When dhcp FeH(11-20) surface in P63/mmc, no. 194 (5.2 Å thin film) is calculated with HISS, the net magnetization is 1.48 μB per atom.
When tetragonal Ru2Co2CuAl5(101) surface in P4/mmm, no. 123 (11.6 Å thin film) is calculated with HISS, the net magnetization is 0.21 μB per atom.
When tetragonal NdNi2Ge2 in I4/mmm, no. 139 is calculated with r2SCAN, the net magnetization is 0.74 μB per atom.
When orthorhombic Ga2MnWO8(100) surface in Cmmm, no. 65 (9.5 Å thin film) is calculated with HSEsol, the net magnetization is 0.25 μB per atom.
When Fe3Co (phase not stated) is measured, the saturation moment per atom is 2.5 μB (approximate peak value of Fe-Co alloys near this composition). When tetragonal Fe3Co in P4/nmm, no. 129 is calculated with EV93, the net magnetization is 2.39 μB per atom.
We ran HSE06 on trigonal Ir2InO6 in P-31m, no. 162 (remark: doubtful: the cell's symmetry or starting geometry may have kept it from a lower structure) and found that its net magnetization is 0.33 μB per atom.
We ran r2SCAN on a slab cut parallel to the (10-10) plane of TaCrAlC (slab thickness of about 8 Å, surface indexed in the ordered cell) and found that its net magnetization is 0.45 μB per atom.
We ran r2SCAN+D3(BJ) on orthorhombic VOF2 in Imm2, no. 44 and found that its net magnetization is 0.25 μB per atom.